Computed values

- orthorhombic magnesium aluminium oxide [Imma]: HSE06 (remark: doubtful: it includes the strain energy of another functional's geometry) ΔE relative to Fd-3m 45.83 meV/atom